Calculated properties

Within r2SCAN meta-GGA, TiV$_{3}$O$_{9}$ (space group C2/c) is found to have a ΔE$_{f}$ of -2.69 eV per atom.
Within HSE06 hybrid DFT, the Sn-Si pair (Sn$_{\mathrm{Ga}}$–Si$_{\mathrm{Ga}}$) in alpha-GaN is found to have an E$_{b}$ (p-type limit, E$_{F}$ = E$_{v}$, isolated defects minus complex) of -0.42 eV, an E$_{b}$ (E$_{F}$ = E$_{v}$ + E$_{g}$/2, isolated defects minus complex) of -0.42 eV, an E$_{b}$ (n-type limit, E$_{F}$ = E$_{c}$, isolated defects minus complex) of -0.42 eV and an E$_{b}$ (neutral pair from neutral constituents, isolated defects minus complex) of -0.42 eV.